First-principles data

[rev-vdW-DF2] MnP-type PdSi in Pnma: shortest Pd-Pd distance = 2.906 Å, shortest Pd-Si distance = 2.448 Å, shortest Si-Si distance = 2.798 Å